Simulation summary

an isolated system of one neutral nitrogen atom and one neutral gallium atom (zero of energy at infinitely separated atoms, lowest electronic state obtained) was studied in scalar-relativistic r2SCAN (remark: not checked against measurements), where its interatomic potential energy U(r) at r = 0.4 Å equals 860.4 eV, its interatomic potential energy U(r) at r = 0.45 Å equals 602.8 eV, its interatomic potential energy U(r) at r = 0.5 Å equals 430.6 eV, its interatomic potential energy U(r) at r = 0.6 Å equals 233.1 eV, its interatomic potential energy U(r) at r = 0.7 Å equals 134.8 eV and its interatomic potential energy U(r) at r = 0.8 Å equals 80.94 eV.
the aqueous cleavage of the Hf-O bond of Hf(OH)3-OY(OH)2(H2O) (a cluster model of doped or mixed HfO2) by acid hydrolysis with H3O⁺ (3 further explicit waters, etchant at 1 mol/L, hydrolysis) was studied in ωB97M-V/SMD//B3LYP-D4 (remark: this method missed its lab check; includes the metal's uptake of water; the metal may hold too few waters; forms with a further bridge, which can be much lower, were left out), where its Gibbs free energy of the reactant complex relative to the separated reactants at 25 °C equals -145.1 kJ/mol and its Gibbs energy of the transition state relative to the separated reactants (Hf-O breaks and H transfer, 25 °C) equals -105.6 kJ/mol.
An O atom (neighbours Ga at 1.84 Å (which has 4 O), Ga at 1.91 Å (3 O), In at 2.16 Å (6 O); 3.09 Å from the defect) at an O vacancy (charge 0; the missing O was bonded to 2 In, 1 Ga and 1 Zn; nearest metals Ga at 1.7 Å, Zn at 1.7 Å, In at 2.5 Å, In at 3.0 Å and Ga at 3.5 Å) in amorphous In-Ga-Zn oxide (In:Ga:Zn = 5:1:3) was studied in r2SCAN with half a core hole (remark: such values missed their lab check; a learned potential made the glass), where its chemical shift of the O K absorption edge onset vs. the same atom with the defect absent equals -0.14 eV and its shift of the intensity-weighted mean energy of the O K-edge absorption vs. the same atom with the defect absent equals -0.05 eV.
Within DFT-r2SCAN, (Zn, Ti)-codoped w-Al0.67Sc0.33N with Zn on 8.33% and Ti on 8.33% of cation sites (zero external stress, random alloy modelled by one Al24Sc16Ti4Zn4N48 SQS, no domain walls) (remark: the same calculation in r2SCAN+rVV10 missed its lab check; uncertain, as one strain is very soft) is found to have a d31 of -12.0 pm/V and a d15 of -2.0 pm/V.
The reaction Ge2H6(g) → GeH3* + GeH3* (dissociative adsorption) at the two atoms of one dimer (bare Ge and bare Ge) on Ge(001)-(2×1):H surface, apart from the reacting sites (surface supercell of 2.56 nm²) was studied in transition-state theory on r2SCAN+rVV10 (remark: this method missed its lab check on barriers), where its decadic logarithm of the rate per available site in 1/s, from the gas phase over the barrier, at 1 Torr and 300 °C equals -1.8, its decadic logarithm of the rate per available site in 1/s, from the gas phase over the barrier, at 1 Torr and 400 °C equals -1.2, its decadic logarithm of the rate per available site in 1/s, from the gas phase over the barrier, at 1 Torr and 500 °C equals -0.8, its log10(k/s⁻¹) from the adsorbed state at 300 °C equals 5.0, its log10(k/s⁻¹) from the adsorbed state at 400 °C equals 6.1 and its log10(k/s⁻¹) from the adsorbed state at 500 °C equals 6.9.
The reaction O-H* + HfCp2Cl2 → O-Hf(C5H5)Cl2* + CpH (HfCp2Cl2 = dichlorobis(cyclopentadienyl)hafnium) at a full inhibitor layer of (dimethylamino)trimethylsilane (bound by SiMe3(NMe2) + H* → SiC3H9* + C2H7N; 2.8 per nm²) on amorphous SiO2 with 4.1 OH/nm² (supercell area of 1.45 nm²) was studied in rev-vdW-DF2//r2SCAN+rVV10 (remark: not checked against measurements; one patch of a glass that a learned potential made; the slab has a lower form), where its overall reaction energy, separated reactants to separated products equals 0.92 eV.
Within DFT-HSE06, vanadium on Mo's site in free-standing monolayer MoS2 (2H) under 2% biaxial compression (remark: such values missed their lab check) is found to have a transition level ε(+1/0) measured from the VBM of -0.17 eV, a transition level ε(+1/0) measured down from the CBM of 2.67 eV, a defect level ε(+1/0) with respect to the vacuum level of -6.46 eV, a transition level ε(0/−1) measured from the VBM of 0.70 eV, a transition level ε(0/−1) measured down from the CBM of 1.80 eV and a defect level ε(0/-1) with respect to the vacuum level of -5.58 eV.
Within r2SCAN+rVV10//rev-vdW-DF2, the reaction Rh(acac)(CO)2* + O* → Rh(CH3C(O)CHC(CH2)O)(CO)2* + OH* on Rh(111) precovered with 7.6 O per nm² (1.57 nm² cell, acac: acetylacetonate) (remark: the same calculation in rev-vdW-DF2 missed its lab check on clean surfaces' barriers; the layer rearranges into a higher form than its reference, and a lower one may exist; the search may have missed a lower arrangement of the layer; the slab's lower magnetic state isn't used) is found to have an activation barrier with respect to the separately adsorbed reactants of 0.90 eV.
an MFM capacitor at 0 V (ferroelectric: Pca21 Hf0.5Zr0.5O2 (001), both electrodes: Si-terminated CoSi2 (001)) (12 cation planes thick, ordered alloy, fluorite-type CoSi2 strained to fit the film, abrupt single-domain model, polarization counted from cubic fluorite, at the interface that the polarization points away from) was studied in r2SCAN+rVV10 (remark: not checked against measurements; the electrode is strained by up to 5.1%), where its areal number density of film Hf to electrode Si contacts equals 11.4 per nm², its minimum d(Hf–Si) across the interface (film Hf, electrode Si) equals 3.21 Å and its average Hf(film)–Si(electrode) bond length equals 3.32 Å.
the reaction H2* → 2 H* on Ru(0001) precovered with 3.9 C2H5 per nm² (1.02 nm² cell) was studied in harmonic transition-state theory on RPBE//rev-vdW-DF2, where its log10 of the reverse rate coefficient in s⁻¹ per surface site at 300 °C, for unit coverages of the reacting species equals 6.5 and its log10 of the reactive sticking probability at 300 °C, assuming no blocking by the layer equals -1.3.
The reaction H(g) + CH3* → CH2* + H2(g) (abstraction by a radical) at a surface C atom on otherwise H-saturated 4H-SiC(000-1) (next to an H-covered C atom, in-plane cell area 0.98 nm²) was studied in rev-vdW-DF2//r2SCAN+rVV10 (remark: r2SCAN+rVV10 missed its lab check on barriers), where its forward reaction barrier from the adsorbed state equals 0.03 eV, its saddle-point energy relative to the separated reactants equals -0.07 eV, its Ea,rev (from adsorbed products) equals 0.47 eV and its overall energy barrier including desorption (largest rise from any state to a later one) equals 0.06 eV.
The reaction [C2H5O]* + MoF6 → F* + [C2H5O]MoF5 at a full inhibitor layer of ethanol (bound by EtOH + OH* → C2H5O* + H2O; 5.4 per nm²) on amorphous Al2O3 with 7.2 OH/nm² (supercell area of 1.11 nm²) was studied in rev-vdW-DF2//r2SCAN+rVV10 (remark: not checked against measurements; one patch of a glass that a learned potential made; the slab has a lower form), where its reaction energy from the separated reactants to the adsorbed products equals -1.47 eV and its overall reaction energy, separated reactants to separated products equals -0.83 eV.
Within RPBE//rev-vdW-DF2, CHCHC(CHC)CHCH(ads) on Ni(111) (remark: the same calculation in rev-vdW-DF2 missed its lab check) is found to have a formation energy with CH4(g) and H2(g) as reference states of 10.41 eV.
Within TASK, V_O near the a-HfO2/a-InGaZnO4 interface (layer: amorphous InGaZnO4, distance from interface 1: 6.3 Å, bonded atoms: 2 Ga + 1 In) (remark: one site in one model; shallow levels aren't counted; a nearby site is lower; a lower state of another sort isn't counted; includes a wider rearrangement of the stack; a lower structure may be missing) is found to have a stable charge state q at EF = EV (amorphous InGaZnO4) of 2 e and a stable charge q with the Fermi energy at the amorphous InGaZnO4 conduction-band edge of 0.00 e.
The reaction Ti-O + HF → Ti-F + H-O of one molecule with one Ti-O bond in amorphous phase of TiO2 (transition state of the reaction at one 1.78 Å bond chosen for a low-energy saddle point, where the Ti under attack has 5 O neighbours and the leaving O has 2 Ti, its other bond lying at 131° to this one) was studied in r2SCAN+rVV10 (remark: a learned potential made the glass; other bonds change too; the attacked bond doesn't fully break), where its Bader atomic charge Q of the attacked titanium centre equals 2.31 e, its QTAIM charge of the leaving O atom equals -1.17 e, its Bader effective charge of the F atom originating from the molecule equals -0.77 e and its Bader charge of the transferred hydrogen equals 0.69 e.
Within ωB97M-V//ωB97X-D3(BJ), the gas-phase dissociative electron attachment e⁻ + SiH3(OiPr) → SiH3 + OiPr⁻ (remark: not checked against measurements) is found to have a 0 K thermochemical limit for the reaction of 3.03 eV.
Within DFT-PBEsol, Hg2Sr (P6/mmm, No. 191) (after r2SCAN structural relaxation) (remark: the lattice has imaginary phonons at 295 K in one or more functionals) is found to have a Fermi velocity averaged over the Fermi surface of 6.91 ×10⁵ m/s.
a single Ru adatom on free-standing pristine graphene under 4% biaxial tensile strain was studied in RPBE on r2SCAN+rVV10 geometries (remark: not checked against measurements; assumes that the spin changes freely), where its penetration barrier through the sheet from the landing site equals 6.85 eV.
polar orthorhombic (Pca21) Hf0.5Zr0.5O2 with Y on 12.5% of the cation sites and compensating vacancies on 3.12% of the O sites (stress-free, one quasi-random Hf14Zr14Y4O62 cell) was studied in r2SCAN+rVV10, where its CN_eff(Y) equals 6.8, its average bond length of Y equals 2.287 Å, its CN_eff(Hf) equals 6.5, its average bond length of Hf equals 2.122 Å, its CN_eff(Zr) equals 6.6 and its average bond length of Zr equals 2.143 Å.
Within DD-RSH-CAM, interstitial Ta in InAl7N8 (Cm) (an ordered alloy) (remark: this charge state isn't settled) is found to have a minimum Ta–N interatomic distance in charge state +5 of 1.97 Å, a minimum Ta–N interatomic distance in charge state +4 of 1.89 Å, a minimum Ta–N interatomic distance in charge state +3 of 2.05 Å, a minimum Ta–N interatomic distance in charge state +2 of 2.07 Å, a minimum Ta–N interatomic distance in charge state +1 of 2.03 Å and a minimum Ta–N interatomic distance in charge state 0 of 2.07 Å.
Within PBE0-D3(BJ)//ωB97X-D3(BJ), the gas-phase EI fragmentation pathway GeF(OH) + e⁻ → Ge(OH) + F⁺ + 2e⁻ (remark: not checked against measurements) is found to have a 0 K thermochemical limit for the reaction of 22.96 eV.
the elementary step SiHBr* + * → SiH* + Br* on C54-TiSi2(111) with Si termination was studied in harmonic transition-state theory on rev-vdW-DF2 (remark: this method missed its lab check on barriers), where its log10 of the forward rate constant in s⁻¹ at 200 °C equals 7.7, its log10 of the forward rate constant in s⁻¹ at 300 °C equals 8.6, its log10 of the forward rate constant in s⁻¹ at 400 °C equals 9.2 and its log10 of the reverse rate coefficient in s⁻¹ per surface site at 300 °C, for unit coverages of the reacting species equals 8.8.
An O atom (of a hydroxyl; neighbours Zn at 2.03 Å (which has 4 O), Zn at 2.05 Å (4 O), In at 2.47 Å (6 O); H at 0.968 Å; 0.97 Å from the defect) at interstitial H (charge +1; as a hydroxyl; nearest metals Zn at 2.5 Å, Zn at 2.5 Å, In at 2.8 Å, Zn at 3.4 Å and In at 3.5 Å) in a-InGaZnO4 (low density, 5.53 g/cc) was studied in r2SCAN ΔSCF (remark: a learned potential made the glass; without the cell's charged background, about 0.2 eV higher per unit of positive charge), where its O 1s core-level binding energy shift relative to the O average in the defect-free film equals 1.70 eV.
Within PBEsol ΔSCF on HSE06 geometries, a Si atom (bonded to 4 Si at 2.33 to 2.34 Å; 2.6 Å from the defect's centre; 8.9 Å into the Si from the interface) at interstitial H (charge -1; 9.0 Å into the Si from the interface) in a stack of SiO2 on (001)-oriented Si with 1.5% compressive biaxial strain applied (remark: atoms' shifts narrowly missed their lab check; one small model of the interface; the frozen core made Si's shifts 12% too large in test molecules) is found to have a Si 2p BE shift vs. the same atom without the defect of -0.50 eV, an initial-state component of the Si 2p CLS vs. the same atom in the defect-free cell of -0.46 eV and a Si 2p chemical shift due to final-state effects, relative to the same atom in the defect-free system of -0.04 eV.